[harmonic transition-state theory on r2SCAN+rVV10//rev-vdW-DF2] AlH(CH3)2* → AlH(CH3)* + CH3* on CH3-precovered (7.5 nm⁻²) Al/Ni-terminated NiAl(110), 0.94 nm² cell (remark: the same calculation in rev-vdW-DF2 missed its lab check on clean surfaces' barriers; the barrier may be far too high, as the path may not begin at the reactant's lowest pose; counts from the reactant's rearranged layer; the top may be too high, as its layer is in a higher form than the reactant's): log10 of the reactive uptake coefficient at 300 °C, excluding site blocking by the layer = -1.7
[harmonic transition-state theory on rev-vdW-DF2] dissociation of WOCl4* into WOCl3* and Cl* on the Si-terminated (112) surface of tetragonal WSi2 precovered with 6.4 Cl atoms/nm², 1.24 nm² cell (remark: this method missed its lab check on clean surfaces' barriers; the layer has a lower arrangement that the search missed; the surface itself rearranges; may include a further rebuilding of the surface; any barrier to entering the layer is left out; only an estimate, as no saddle converged; may be too fast, as any rise to the separated fragments isn't counted): log10 of the reactive uptake coefficient at 300 °C, excluding site blocking by the layer = -6.2
[harmonic transition-state theory on RPBE//rev-vdW-DF2] loss of one Cl atom from adsorbed MoOCl4 to the Mo(321) surface, leaving MoOCl3* and Cl*, at a chlorine precoverage of 7.2 atoms per nm², 1.11 nm² cell (remark: the saddle has no imaginary mode on a rigid slab; the layer rearranges into a higher form than its reference, and a lower one may exist; any barrier to entering the layer is left out; may be too fast, as any rise to the separated fragments isn't counted): log10 of the reactive uptake coefficient at 300 °C, excluding site blocking by the layer = -12.8
[harmonic transition-state theory on r2SCAN+rVV10//rev-vdW-DF2] HCHO(ads) → CH2(ads) + O(ads) on Ru(0001) at a Cl precoverage of 5.9 nm⁻², 1.02 nm² cell (remark: the same calculation in rev-vdW-DF2 missed its lab check on clean surfaces' barriers; any barrier to entering the layer is left out): log10 of the reactive uptake coefficient at 300 °C, excluding site blocking by the layer = -3.8
[harmonic transition-state theory on r2SCAN+rVV10//rev-vdW-DF2] the reaction H2O2* → OOH* + H* on Rh(111) precovered with 1.3 hfac per nm², 1.57 nm² cell, hfac: hexafluoroacetylacetonate (remark: the same calculation in rev-vdW-DF2 missed its lab check on clean surfaces' barriers; any barrier to entering the layer is left out; only an estimate, as no saddle converged; the slab's lower magnetic state isn't used; may be too fast, as any rise to the separated fragments isn't counted; a reactant or product has no intact minimum): log10 of the reactive uptake coefficient at 300 °C, excluding site blocking by the layer = -0.5
[harmonic transition-state theory on RPBE//rev-vdW-DF2] the reaction SiCl4* → SiCl3* + Cl* on Ni/Si-terminated NiSi(111) precovered with 7.8 Ni per nm², 1.16 nm² cell (remark: DFT didn't follow the whole path; may be too fast, as any rise to the separated fragments isn't counted): log10 of the reactive sticking coefficient at 300 °C = -6.9
[harmonic transition-state theory on rev-vdW-DF2] TiSi2(111) surface reaction TiF4* → TiF3* + F* (C54 structure, Si-terminated slab, 17.6 at./nm² of preadsorbed H), 1.36 nm² cell (remark: this method missed its lab check on clean surfaces' barriers; the layer has a lower arrangement that the search missed; the surface itself rearranges; the layer rearranges into a higher form than its reference, and a lower one may exist; the search may have missed a lower arrangement of the layer; may include a further rebuilding of the surface; may be too fast, as any rise to the separated fragments isn't counted): log10 of the reactive uptake coefficient at 300 °C, excluding site blocking by the layer = -10.0
[harmonic transition-state theory on r2SCAN+rVV10//rev-vdW-DF2] the reaction N2H4* → NH2NH* + H* on Ir(111) precovered with 7.8 Cl per nm², 1.03 nm² cell (remark: the same calculation in rev-vdW-DF2 missed its lab check on clean surfaces' barriers; the barrier may be too high, as the path starts above the reactants' lowest state; the layer rearranges into a higher form than its reference, and a lower one may exist; the search may have missed a lower arrangement of the layer; any barrier to entering the layer is left out): log10 of the reactive uptake coefficient at 300 °C, excluding site blocking by the layer = 0.0
[harmonic transition-state theory on RPBE//rev-vdW-DF2] surface reaction Ti(CH3)Cl3* → Ti(CH3)Cl2* + Cl* on aluminum-terminated Al3Ti(110) precovered with 7.1 CH3/nm², 1.4 nm² cell (remark: the layer has a lower arrangement that the search missed; the surface itself rearranges; the layer rearranges into a higher form than its reference, and a lower one may exist; the search may have missed a lower arrangement of the layer; the layer is metastable; a lower path may have been missed; only an estimate, as no saddle converged; may be too fast, as any rise to the separated fragments isn't counted): log10 of the reactive uptake coefficient at 300 °C, excluding site blocking by the layer = -34.5
[harmonic transition-state theory on RPBE//rev-vdW-DF2] the reaction Si3H8* → SiH3SiHSiH3* + H* on Si-terminated TaSi2(10-12) precovered with 3.9 N(CH3)2 per nm², 1.53 nm² cell (remark: the saddle has no imaginary mode on a rigid slab; the layer rearranges into a higher form than its reference, and a lower one may exist; the saddle is mainly another motion than the bond's breaking): log10 of the reactive uptake coefficient at 300 °C, excluding site blocking by the layer = -27.1
[harmonic transition-state theory on RPBE//rev-vdW-DF2] reaction ScCp2Cl* → Sc(cyclo[CCHCHCHCH])CpCl* + H* on Al/Sc-terminated Al3Sc(111) precovered with 6.9 Cl per nm², 2.03 nm² cell (remark: any barrier to entering the layer is left out; may be too fast, as any rise to the separated fragments isn't counted): log10 of the reactive uptake coefficient at 300 °C, excluding site blocking by the layer = -27.1
[harmonic transition-state theory on RPBE//rev-vdW-DF2] reaction SiH3CH3* → CH3* + SiH3* on Si-terminated tetragonal MoSi2(112) precovered with 8.1 Cl per nm², 1.24 nm² cell (remark: the layer has a lower arrangement that the search missed; the surface itself rearranges; the layer rearranges into a higher form than its reference, and a lower one may exist; may include a further rebuilding of the surface): log10 of the reactive uptake coefficient at 300 °C, excluding site blocking by the layer = -37.5